Simulation summary

HfNbC (Pmn21) was studied in the RPA on formation and cohesion (on r2SCAN's orbitals), where its formation energy by the RPA equals -0.61 eV per atom and its cohesive energy by the RPA equals 7.41 eV per atom.